Simulation summary

Crystal & Symmetry & Method & V/N [Å^3/atom] \\
\hline
rhombohedral B$_2$PSb & R3m & GGA-PBEsol & 14.7 \\
trigonal AuLaPH & P3m1 & PET-OMat-S+D3(BJ) (machine-learned potential) & 17.1 \\